Computed values

Task: estimate the DFT-PBE result for cubic ZnTe (P = 1 GPa) (remark: doubtful).
Answer: low-frequency dielectric constant 11.7
In the lab, ZnTe (zincblende, F-43m) at ambient pressure shows a static permittivity of 10.1 (single crystal).

Q: What does DFT-PBEsol give for KAsCO (space group R3m)?
A: The low-frequency dielectric constant is 7.5.